We ran Boltzmann equation in r2SCAN+rVV10 on tetragonal HgAg2GeTe4 [No. 121] (temperature: 300) and found that its mean relative phonon linewidth at room temperature (dispersion-corrected r2SCAN) is 7.0 % and its proportion of κ_lat due to interband phonon tunnelling at room temperature (r2SCAN with vdW interactions) is 18.62 %.
We ran hybrid DFT (HSE06) on normal spinel Ga2CoO4 and found that its HSE06 BTE mean free path Λ50 at 50% thermal conductivity accumulation at room temperature is 185.4 nm and its four-phonon scattering fraction for heat-carrying phonons at room temperature (BTE, HSE06) is 3.7 %.
When monoclinic Ga2Mn3O8 [No. 12] is calculated with hybrid DFT (HSE06), the strongest IR-active phonon frequency from the HSE06 hybrid functional is 594 cm^-1, the IR intensity of the strongest mode (HSE06) is 2217 km/mol per formula unit, the ΣI_IR/V (all modes, HSE06) is 79.70 km/mol per Å³, the relative contribution of the most intense peak to the total infrared intensity at the HSE06 level is 20 % and the ω_max(Γ) in HSE06 without LO-TO splitting is 749 cm^-1.
When rhombohedral AlNi4Si3 [No. 146] is calculated with DFT (PBEsol), the bulk modulus K is 196 GPa.
We ran hybrid DFT (HSE06) on gamma-AlBaF5 and found that its theoretical electronic band gap is 9.94 eV.
We ran hybrid DFT (HSE06) on triclinic MgSiO3 [No. 2] and found that its theoretical smallest valence-to-conduction band separation at the same k-point is 6.26 eV. In the lab, MgSiO3 (enstatite, Pbca) shows a band gap of 8.8 eV (300 K, normal-incidence specular reflectance).
We ran r2SCAN+U on triclinic CuMn2P2O8 [No. 2] and found that its frequency of the highest optical mode at q = 0 neglecting LO–TO splitting is 1088 cm^-1, its ratio of strongest-line to total infrared intensity (I_max/I_tot) is 23 %, its IR intensity of the strongest mode is 1883 km/mol per formula unit, its volume-normalized sum of all IR mode intensities is 52.79 km/mol per Å³ and its ν (strongest IR line) is 958 cm^-1.
When Li2B2S5 [C2/c] is calculated with hybrid DFT (HSE06), the theoretical electronic band gap is 3.42 eV.
When the (11-2) surface plane of monoclinic Hg2SiF5 [No. 8] is calculated with r2SCAN+rVV10, the surface formation energy is 0.29 J/m^2.
When B1 PbS (gap: HSE06, wavelength: 248, thickness: 500) is calculated with DFT (r2SCAN), the theoretical Kane energy parameter of the lowest vertical band-to-band transition is 0.90 eV.
We ran hybrid DFT (HSE06) on tetragonal WO3 [No. 129] and found that its theoretical electronic band gap is 1.76 eV. In the lab, WO3 (P21/c) shows a band gap of 2.76 eV.
We ran hybrid DFT (HSE06) on monoclinic Ni3P3O11 [No. 14] (remark: the magnetic order is undecided) and found that its largest site-resolved magnetic moment is 1.73 μB, its magnetisation μ0M is 0.00 T and its magnetic energy difference ΔE = E_other − EFM (lowest-energy other order) is -1 meV per magnetic atom.
We ran DFT (r2SCAN) on monoclinic FeK3O3 [No. 12] and found that its ΔEf is -1.62 eV per atom.
We ran DFT (r2SCAN) on hexagonal Ru3YB2 [No. 191] and found that its net magnetization is 0.00 μ_B/atom.
When tetragonal Ta3Si4 [No. 139] is calculated with time-dependent r2SCAN, the position of the main maximum of −Im(1/ε) in TD-DFT is 20.8 eV.
We ran DFT (r2SCAN) on tetragonal ZnPdZr6 [No. 139] and found that its cell volume per atom is 20.9 Å³ per atom.